Computed values

H–Si(100)(2×1) with one Si–H bond per dimer atom, band of the antisymmetric deformation of CH3 bonded to C (2 modes per cell) at the reacting site after the step Si-H* + Hf(NEtMe)4 → Si-NEtMe* + HfH(NEtMe)3, cell area 1.2 nm² / r2SCAN+rVV10 (remark: the product may have lower forms) / min. harmonic freq. in the band 1475 cm-1 / highest harmonic frequency in the band 1494 cm-1
α-cristobalite SiO2(101) surface with 4.9 single silanol groups per nm², band of the Si-O stretch of OH bonded to Si (mixed with the motion of the slab's own bonds; 2 modes per cell) at the reacting site after the step O-MoCl4* + H2O → O-MoCl3(OH)* + HCl (earlier: MoCl5 binds at O-H and loses Cl as HCl), cell area 1.6 nm² / r2SCAN+rVV10 (remark: such values missed their lab check in r2SCAN+rVV10; the product may have lower forms) / min. harmonic freq. in the band 899 cm-1 / highest harmonic frequency in the band 919 cm-1